DFT results

a free-standing (001) film of 8 cation layers cut from monoclinic (P21/c) HfO2, in-plane lattice relaxed, with areas as cut, bare by PBEsol on r2SCAN+rVV10 geometries (remark: not checked against measurements) => surface energy (mean of both faces) 1.6 J/m2, energy relative to the bulk monoclinic (P21/c) phase 322.6 meV per cation, magnitude of the difference between its faces' vacuum levels 0.00 eV